Simulation summary

HSE06 run on Hf3MoRu2 in P4/mmm, #123, (110) face, 11.4 Å thick film (remark: doubtful: it includes the strain energy of another functional's geometry) finished: surface formation energy = 2.61 J/m²
MACE-MPA-0 (machine-learned potential) run on AuSnAs in C2, #5, (100) face, 6.7 Å thick film finished: surface formation energy = 0.34 J/m²
PBEsol run on IrCo in P-3m1, #164, (10-10) face, 9.2 Å thick film finished: surface formation energy = 2.68 J/m²
PBEsol run on Ta2Ni3Al in P63/mmc, #194, (10-10) face, 8.4 Å thick film finished: surface formation energy = 2.88 J/m²
EAM (force field) run on Ti2Ta in P6/mmm, #191, (10-11) face, 11.3 Å thick film (remark: doubtful: the cells may differ in a second way, such as a distortion that only some of them made, so their differences needn't come from the stated change) finished: surface formation energy = 1.34 J/m²
HSE06 run on CaCu4Zn2 in I4/mmm, #139, (101) face, 7.8 Å thick film (remark: doubtful: it includes the strain energy of another functional's geometry) finished: surface formation energy = 1.24 J/m²
PBEsol run on CaRh2Ge2 in I4/mmm, #139, (100) face, 6.2 Å thick film finished: surface formation energy = 1.61 J/m²
MS0 run on LaSc2NO2 in P-3m1, #164, (11-20) face, 9.7 Å thick film (remark: doubtful: it includes the strain energy of another functional's geometry) finished: surface formation energy = 1.93 J/m²
HSE06 run on H2MnOCl2 in Pnma, #62, (100) face, 4.4 Å thick film finished: surface formation energy = 0.17 J/m²
HSE12 run on Nb2Ru6B in Fm-3m, #225, (111) face, 9.1 Å thick film (remark: doubtful: it includes the strain energy of another functional's geometry) finished: surface formation energy = 3.05 J/m²
HSE06 run on V2Ti2O7 in P-1, #2, (010) face, 10.0 Å thick film (remark: doubtful: the reference from which the result counts may be unsound) finished: surface formation energy = 0.57 J/m²
PET-MAD-S 1.6 (machine-learned potential) run on Rb3LuF6 in C2/m, #12, (010) face, 6.6 Å thick film finished: surface formation energy = 0.30 J/m²
PBEsol run on SmAu2Si2 in I4/mmm, #139, (100) face, 4.3 Å thick film finished: surface formation energy = 1.20 J/m²
BEEF-vdW run on Os2B3 in P63/mmc, #194, (10-10) face, 7.6 Å thick film finished: surface formation energy = 2.71 J/m²
HSE06 run on Mg4SnSb in P4/mmm, #123, (101) face, 11.8 Å thick film (remark: doubtful: it includes the strain energy of another functional's geometry) finished: surface formation energy = 0.48 J/m²
HSE06 run on LuScO3 in P63/mmc, #194, (11-20) face, 3.5 Å thick film finished: surface formation energy = 1.13 J/m²